First-principles data

crystal & case & method & remark & result \\
\hline
amorphous In-Ga mixed oxide with a molar In-to-Ga ratio of 1:2 & O atom (bonded to 1 In and 2 Ga; 3.21 Å from the defect) at an O vacancy (charge +2; the missing O was bonded to 2 Ga; nearest metals Ga at 2.2 Å, Ga at 2.7 Å, Ga at 2.9 Å, In at 3.4 Å and In at 3.5 Å) & r²SCAN & such values missed their lab check; a learned potential made the glass & quadrupole coupling C_Q of ¹⁷O 5.59 MHz; field-gradient asymmetry η 0.22 \\
amorphous In-Ga-Zn-O (In:Ga:Zn = 4:2:3) & O atom (bonded to 3 In and 1 Zn; to 3 In without the defect; 3.87 Å from the defect) at interstitial H (charge -1; as H on metal; nearest metals Zn at 1.6 Å, In at 2.0 Å, Zn at 2.7 Å, Zn at 2.8 Å and Zn at 3.1 Å) & r²SCAN & such values missed their lab check; a learned potential made the glass; usually not the lowest form at this charge; includes a lasting rearrangement of the glass & quadrupole coupling C_Q of ¹⁷O 4.01 MHz; field-gradient asymmetry η 0.47 \\
amorphous In-Zn mixed oxide with a molar In-to-Zn ratio of 1:5 & O atom (neighbours Zn at 1.98 Å (which has 4 O), In at 2.05 Å (4 O), In at 2.07 Å (5 O); 2.35 Å from the defect) at an O vacancy (charge +2; the missing O was bonded to 2 In and 2 Zn; nearest metals In at 2.4 Å, In at 2.5 Å, Zn at 2.6 Å, Zn at 2.6 Å and Zn at 3.4 Å) & LAK on r2SCAN geometries & such values missed their lab check; a learned potential made the glass & quadrupole coupling C_Q of ¹⁷O 5.45 MHz; field-gradient asymmetry η 0.38 \\
amorphous In-Ga-Zn-O (In:Ga:Zn = 1:2:1) & O atom (bonded to 1 In, 1 Ga and 1 Zn; 4.00 Å from the defect) at interstitial H (charge -1; as H on metal; nearest metals Ga at 1.6 Å, Ga at 1.8 Å, Ga at 2.8 Å, In at 3.0 Å and Ga at 3.2 Å) & LAK on r2SCAN geometries & such values missed their lab check; a learned potential made the glass; usually not the lowest form at this charge & quadrupole coupling C_Q of ¹⁷O 5.06 MHz \\